[r²SCAN+rVV10//rev-vdW-DF2] SiBrN(CH₃)₂(ads) → N(CH₃)₂(ads) + SiBr(ads) on C49-TiSi₂(021) (Si termination, a < c < b) (remark: not checked against measurements): ΔE_r (each adsorbed species calculated separately) = -0.45 eV
[rev-vdW-DF2] Ru(0001) with no preadsorbed species, band of the up-and-down vibration of H bonded to three Ru (mixed with the in-plane vibration of H bonded to three Ru; one mode per cell) at the reacting site after the step C5H5* → C5H4* + H* (earlier: Cp is adsorbed alone), lateral cell size 1.0 nm² (remark: such values missed their lab check in r2SCAN+rVV10; the product may have lower forms): ω_harm = 1168 cm⁻¹
[PBEsol on r²SCAN+rVV10 geometries] rutile TiO2 with 3 P for Ti and 1 Li for Ti in 16 formula units, lowest arrangement found, stress-free, space group P1, the ideal rutile cell's axes a ≤ b (remark: this method missed its lab check; the rutile cell can't hold a distortion that may lower it): high-frequency dielectric constant along a = 5.39, ε_∞ along b = 5.43, optical permittivity ε_∞ along c = 6.50
[ωB97X-D3(BJ)] transition state of the gas-phase ligand exchange AlH(CH3CH(CH3)O)(CH3) + SiH4 → AlH2(CH3CH(CH3)O) + SiH3CH3, singlet reaction channel: modulus of the imaginary frequency ω‡ = 382 cm⁻¹, length of the extra aluminum-silicon bond connecting the two reaction partners = 2.62 Å, Al-Si MBO (additional reactant–reactant bond) = 0.33, total Hirshfeld charge of the reactant 1 fragment = 0.03 e
[RPBE] a single Co adatom on Cu(111) with Ru in a quarter of its top layer (remark: not checked against measurements; the slab's magnetism may be an artefact; the added element's arrangement is assumed): lowest-barrier direction's hop activation energy = 0.652 eV
[DFT (PBEsol)] (1̄11) facet of monoclinic HfO₂ hydroxylated to 2.3 terminal and 2.3 bridging OH sites per nm², band of the symmetric C-H stretch of CH2 bonded to C and Si (one mode per cell) at the reacting site after the step O-H* + Si(nPr)Cl3 → O-Si(nPr)Cl2* + HCl, lateral cell size 1.3 nm² (remark: such values missed their lab check in r2SCAN+rVV10; the product may have lower forms): ω_harm = 2932 cm⁻¹
[RPBE//rev-vdW-DF2] reaction Al(N(CH3)2)(Cp)* → Al(Cp)* + N(CH3)2* on Al-terminated D023-ZrAl3(110): forward activation barrier from the adsorbed reactant = 0.62 eV
[PBEsol + Landauer transport] symmetric Σ5 [001] tilt grain boundary on the (210) plane of CsCl-type RuAl containing Co in place of Al, solute coverage of 2.51 nm⁻² (remark: the same calculation in r2SCAN missed its lab check on pure metals' clean boundaries; the functionals differ widely on the added resistance; what a magnetic solute adds depends strongly on the functional; the functionals differ on the solute's moment; may not be converged): AR_↑ = 3.60 fΩ m², specific resistance for spin-down electrons = 3.47 fΩ m²
[r²SCAN+rVV10] Mo(110) with no preadsorbed species, band of the bend of SiH bonded to four Mo (the lower in wavenumber of 2 such; one mode per cell) at the reacting site before the step SiH2* → SiH* + H* (earlier: SiH4 dissociates at its bond to H, then the fragment gives H to the face), lateral cell size 1.1 nm² (remark: not checked against measurements): out-of-plane IR intensity per cell = 0.0 km/mol
[PBE0-D3(BJ)//ωB97X-D3(BJ)] gas-phase ligand exchange Sc(Me-amd)Cp2 + BH3 → ScHCp2 + BH2N(C(CH3)(NCH3))(CH3), Me-amd: N,N'-dimethylacetamidinate (remark: not checked against measurements): enthalpy of the singlet transition state for step 2 of 2 relative to the separated reactants at 298 K = 39.9 kJ mol⁻¹
[ωB97X-D3(BJ)] gaseous Cr(CO)4(NMe3)⁻, doublet, anion of: tetracarbonyl(trimethylamine)chromium: ∠(C–Cr–N)_max = 172 deg
[PBEsol on r²SCAN+rVV10 geometries] shorted FeCAP made of (001)-oriented Pca21 Hf₀.₅Zr₀.₅O₂ and Cr(110) electrodes, t_FE = 8 cation layers, cation-ordered, Cr (bcc) strained to the FE, abrupt interfaces, single domain, P referenced to Fm-3m fluorite (remark: the same calculation in r2SCAN+rVV10 missed its lab check; the electrode is strained by up to 5.4%; includes any change in the interface's bonding): Φ_n(P away from electrode) − Φ_n(P toward electrode) = -0.29 eV
[PBEsol on r²SCAN+rVV10 geometries] vacuum-separated ZrO₂ (010) slab containing 6 cation planes and constructed from the non-centrosymmetric orthorhombic structure (space group Pca2_1), P along c, 2×1 supercell, clean faces, 1 Si_Zr per 54 Å² cell, dopants in the subsurface cation layer (remark: not checked against measurements): Si incorporation energy with uptake of α-cristobalite SiO2 and release of monoclinic ZrO₂ = 0.498 eV per Si, change in vacuum-level offset upon doping (face nearer the dopants minus far face) = -0.28 eV
[HSE06 ΔSCF on r²SCAN geometries] amorphous InGaZnO₄ generated with a cooling rate of 3 K/ps, Ga atom (neighbours O at 1.80, 1.83 and 1.83 Å; H at 1.70 Å; nearest metal Zn at 3.16 Å; 1.7 Å from the defect) at an O vacancy holding one H (charge +1; as H on metal; the missing O was bonded to 1 In, 1 Ga and 1 Zn; nearest metals Ga at 1.9 Å, Zn at 1.9 Å, In at 2.2 Å, Ga at 3.5 Å and Ga at 3.5 Å) (remark: not checked against measurements; a learned potential made the glass; without the cell's charged background, about 0.2 eV higher per unit of positive charge): Ga 2p binding energy relative to the average for gallium in the defect-free film = 0.69 eV
[transition-state theory on rev-vdW-DF2//r²SCAN+rVV10] (0001) surface of α-quartz SiO₂ with 9.7 F per nm², etch step (*O)SiF3 + Cl(g) → *O• + SiClF3(g) (Cl• breaking the last Si-O back bond, from the Si side; once the site has reacted with 1 HF), lateral cell area of 1.44 nm² (remark: r2SCAN+rVV10 missed its lab check on barriers; semilocal DFT tends to lower or remove radicals' barriers; the products lie above the transition state; without the halogen atom's spin-orbit coupling): log10 of the reaction rate per free site (s⁻¹) from the gas at 1 Torr and 25 °C = -12.2, log10 of the reaction rate per free site (s⁻¹) from the gas at 1 Torr and 250 °C = -5.2, log10 of the reaction rate per free site (s⁻¹) from the gas at 1 Torr and 600 °C = -1.4
[r2SCAN meta-GGA] AlCo in Pm3̄m, relaxed (110)[001] shear, constant hydrostatic P = 4 GPa, stress and strain measured from the pressurized state (remark: run without spin, though a magnetic state lies lower at the highest stress): lowest vibrational frequency of a small supercell strained 24.5% in shear (rigid translations removed, imaginary shown as negative) = 1.74 THz
[detailed balance with unit sticking on rev-vdW-DF2] BF3 adsorbed on Ir(100) (remark: this method missed its lab check on binding energies): log10(k_des/s⁻¹) at 200 °C = 12.9, log10(k_des/s⁻¹) at 300 °C = 13.0, log10(k_des/s⁻¹) at 400 °C = 13.1
[HSE06 on r²SCAN+rVV10 geometries] an NbOI2-type monolayer of NbOClBr (Cl above, Br below), in a form with no polar shift, on the polar form's lattice (remark: not checked against measurements): E_rel (reference: polar structure) = 70.94 meV per 8-atom cell
[PBEsol on HSE06 geometries] C-type Y₂O₃, v_Y-N_O pair, charge -1, spin 1/2, on the Y site with 6 O at a mean 2.28 Å, about C1 symmetry, nucleus: Y with 5 O at 2.14 to 2.29 Å, 3.48 Å from the atom with the most spin (remark: this charge is never the stable one): integrated spin magnetization in the atom's Voronoi volume = 0.007 electrons
[LAK on r²SCAN geometries] amorphous In-Ga oxide (In:Ga = 3:1), O atom (bonded to 3 In; 3.12 Å from the defect) at an O vacancy (charge 0; the missing O was bonded to 3 In and 1 Ga; nearest metals In at 1.7 Å, In at 2.0 Å, Ga at 2.4 Å, In at 2.7 Å and In at 3.6 Å) (remark: such values missed their lab check; a learned potential made the glass): nuclear quadrupole coupling constant C_Q of ¹⁷O = 4.57 MHz
[r2SCAN meta-GGA] N_O near the a-HfO₂/a-InGaZn₄O₇ interface, 0.7 Å into the amorphous HfO2 from interface 2, at a site bonded to 3 Hf, Fermi level at the VBM of amorphous InGaZn4O7, against N2 molecules and O2 molecules (remark: one site in one model; not checked against measurements): formation energy of the defect with charge q = 0 = 5.24 eV, formation energy of the defect with charge q = -1 = 6.50 eV
[r²SCAN+rVV10] otherwise H-saturated Ge(001)(2×1), reaction PH2* + H* → PH* + H2(g) (elimination from an adsorbed fragment; the group's H leaves with the other site's H) at the two atoms of one dimer (Ge-PH2 and Ge-H), 2.56 nm² slab cell (remark: not checked against measurements): forward reaction barrier, E_a,fwd = 2.05 eV, overall reaction barrier, maximum energy rise from any state to a subsequent state, including product desorption = 2.05 eV
[r²SCAN with a full core hole] non-crystalline Ga-Zn oxide of metal composition Ga:Zn = 1:2, O atom (of a hydroxyl; neighbours Ga at 1.90 Å (which has 4 O), Zn at 2.04 Å (4 O), Zn at 2.26 Å (5 O); H at 1.011 Å; 1.01 Å from the defect) at interstitial H (charge +1; as a hydroxyl; nearest metals Zn at 2.3 Å, Zn at 2.5 Å, Ga at 2.6 Å, Zn at 2.8 Å and Zn at 2.9 Å) (remark: such values missed their lab check; a learned potential made the glass): E_onset(with defect) − E_onset(without defect) for the same atom's O K-edge absorption = 1.30 eV, defect-induced shift of the same atom's O K-edge absorption centroid = 0.97 eV
[HSE06 ΔSCF on r²SCAN+rVV10 geometries] hydroxylated wurtzite ZnO(0001), with 5.6 bridging OH per nm², surface O atom (bonded to 2 Zn, and to Ga of the adsorbate; 0.1 Å above the adsorbate-free surface's top heavy atom) beside the adsorbed product of the step O-H* + O-GaMe2* → (O)2GaMe* + CH4 (earlier: GaMe3 binds at O-H and loses Me as CH4), coverage 0.92 per nm² (remark: its lab check passed, but had no case like this; the slab has an unscreened polarization field; the slab's own field lowers the top's lines by roughly 0.2 eV against the substrate's; the product may have lower forms): binding energy E_b of the oxygen 1s level with respect to the vacuum level of the surface without adsorbates (calibrated to one measured line) = 532.29 eV, ΔE_B(O 1s) relative to the substrate line = -0.82 eV